Task: estimate the PBEsol result for Pd substituting for Y in AlB2-type YB2 (P6/mmm) (1 in 18) (remark: doubtful).
Answer: substitutional energy 1.92 eV

Task: estimate the WC result for MgZn3S2TeSe (Pm).
Answer: electron effective mass m* 0.16 m_e

Q: What does SevenNet-0 (machine-learned potential) give for the (0 1 0) facet of intermetallic Ca<sub>2</sub>Mg<sub>3</sub>Au<sub>2</sub>Ga (Cm, #8) (8.7 Å thin film)?
A: The surface energy per unit area is 0.62 J/m^2.

Q: What does PBEsol give for In substituting for Al in CoPt2Al (I4/mmm) (1 in 8)?
A: The cell parameter a is 3.887 Å, the cell length c is 7.255 Å, the mean dopant–neighbour distance over the 12 closest atoms is 2.740 Å and the relative change in volume per atom is 1.462 %.